Computed values

PET-OMAD-S (machine-learned potential) run on Ge4SeTe3 (Cm), -1.2% biaxial strain in the (001) plane finished: volume = 24.8 Å3/atom
AM05 run on Au1 Pd1 Sn1 (F-43m), cell parameters taken from AgAuSn finished: density of states within about 0.2 eV of the Fermi energy = 0.499 states/eV per atom, mean Fermi velocity ⟨vF⟩ = 8.755 10⁵ m/s
optB88-vdW run on Cu1 Ir7 (Fm-3m), -1% (001) biaxial strain finished: density of states within about 0.2 eV of the Fermi energy = 1.324 states/eV per atom
DFT-PBEsol run on La1 Si2 Zn1 (P2_1/m) finished: density = 5.586 g/cm^3, mean nearest-neighbour distance = 2.598 Å, unit-cell edge length a = 4.343 Å, unit cell dimension b = 4.256 Å, c = 8.654 Å, interaxial angle β in the conventional cell = 104.5 deg
DFT-HSE06 run on As1 C1 Hf2 (P6_3/mmc), +1% (0001) biaxial strain finished: computed band gap Eg = 0.00 eV
DFT-PBEsol run on Ni3 Pt1 (I4/mmm) finished: density of states within about 0.2 eV of the Fermi energy = 1.530 states/eV per atom, spin polarization near EF = -69.18 %, isotropic shear modulus μ (Hill approximation) = 103.9 GPa, E_VRH = 272.4 GPa, elastic tensor component C11 = 324.6 GPa, elastic tensor component C12 = 193.9 GPa
PET-OMat-S (machine-learned potential) run on Co1 In1 Mn2 (F-43m), +2.4% (001) biaxial strain finished: volume = 14.5 Å3/atom
MACE-MPA-0 (machine-learned potential) run on Au1 Ca2 O6 Ru1 (R3) finished: elastic tensor component C11 = 111.9 GPa, elastic tensor component C12 = 100.9 GPa, elastic tensor component C13 = 42.13 GPa, elastic tensor component C33 = 63.78 GPa, elastic tensor component C44 = -0.60 GPa
EAM (force field) run on Cu1 Fe3 Pt4 (P4/mmm) finished: volume = 12.8 Å3/atom
r2SCAN+D3(BJ) run on Zr2TaTe6 (C2/m) finished: formation energy per atom = -0.82 eV per atom
DFT-HSE06 run on C4 Ca3 Mg1 N8 (R-3m) finished: computed band gap Eg = 4.80 eV
DFT-r2SCAN run on Ir2 Ni1 Sn1 (P4/mmm) (remark: without LO-TO splitting) finished: highest optical phonon frequency at Γ = 221 cm^-1